First-principles data

Compound  Symmetry  System  Functional  m_e* [m_e]
In2CdSiO6  R3, No. 146  +1.5% strain applied along the [0001] axis  rMS-RPBEl  0.20